First-principles data

Compound; Symmetry; Case; Method; Remark; Result
low-density a-InGaZnO₄ model with ρ = 4.75 g·cm⁻³; -; "O atom (neighbours In at 2.04 Å (which has 4 O), In at 2.13 Å (5 O), In at 2.18 Å (6 O); 3.41 Å from the defect) at an O vacancy (charge +1; the missing O was bonded to 3 In; nearest metals In at 2.1 Å, In at 2.3 Å, In at 2.5 Å, Ga at 3.2 Å and Zn at 3.6 Å)"; HSE06 on r2SCAN geometries; "not checked against measurements; a learned potential made the glass; it may ionize in a larger cell; this form is never the stable one in HSE06"; "isotropic ¹⁷O hyperfine coupling -61.8 MHz; principal ¹⁷O hyperfine value (smallest in size) -57.2 MHz; principal ¹⁷O hyperfine value (middle in size) -57.5 MHz; principal ¹⁷O hyperfine value (largest in size) -70.9 MHz"
an N vacancy with added H near the interface of Si3N4 on Si(001); -; 0.1 Å into the Si from interface 1; r²SCAN; "one site in one model; one charge is only metastable; includes a wider rearrangement of the stack; the same calculation in HSE06 missed its lab check"; "transition level above valence band of Si (+2/+1) -0.50 eV; transition level above valence band of Si (+1/0) -0.32 eV"
the aqueous cleavage of the Si-O bond of Si(CH3)3-OSiH3 (a cluster model of a low-k organosilicate) by H2O2 (keeping its O-O bond); -; 3 further explicit waters, etchant at 1 mol/L, associative path; LC-ωPBE-D3(BJ)/SMD//B3LYP-D4; "this method missed its lab check; in ωB97M-V/SMD it lies below a neighboring minimum, so is no barrier from that side"; "Gibbs energy of the first transition state relative to the separated reactants (Si-O forms and 2 H transfers, 25 °C) 139.1 kJ/mol; Gibbs energy of the second transition state relative to the separated reactants (Si-O breaks and 2 H transfers, 25 °C) 136.8 kJ/mol"
Al₂O₃/Al₀.₂₅Ga₀.₇₅N(0001); -; "O atom (bonded to 3 Ga at 1.92 to 2.23 Å and 1 Al at 1.94 Å; 0.1 Å from the defect's centre; 1.4 Å into the Al0.25Ga0.75N from the interface at the Ga face (0001) of Al0.25Ga0.75N) at an N vacancy (charge +3; 1.5 Å into the Al0.25Ga0.75N from the interface at the Ga face (0001) of Al0.25Ga0.75N) in a stack"; HSE06 ΔSCF; "atoms' shifts narrowly missed their lab check; one small model of the interface; the glass has partly ordered; includes a wider rearrangement of the stack; atoms move off their sites; not converged with the cell's size"; core-level O 1s binding-energy shift (relative to the same atom without the defect) 1.89 eV
N_O defect in a-In-Zn-O (In/Zn = 5/1); -; site: O, original bond lengths: O–Zn 1.97 and 2.01 Å, O–In 2.16 and 2.18 Å; HSE; "a learned potential made the glass; not checked against measurements, and a related check on crystals missed; one site in one model"; transition level above valence band (+1/-1) 1.47 eV
dissociative electron ionisation of an isolated RuH molecule into Ru⁺, neutral H and 2 outgoing electrons; -; -; CCSD(T)//ωB97X-D3(BJ); "not checked against measurements; includes a large, rough spin-orbit shift; an atom's spin-orbit lowering may be too small"; thermochemical threshold energy at 0 K 9.84 eV
ZrB₂; P6/mmm, hexagonal; point defect Hᵢ, lowest-energy site, H coordinated by 1 B; r²SCAN; -; "Bader charge of H -0.61 e; Bader volume of H 3.6 Å³"
polar dissociation of an isolated W(CO)₃(N₂) molecule to W(CO)₃⁻ and N₂⁺ by electron impact; -; -; r2SCAN-D4//ωB97X-D3(BJ); not checked against measurements; thermochemical threshold energy at 0 K 14.91 eV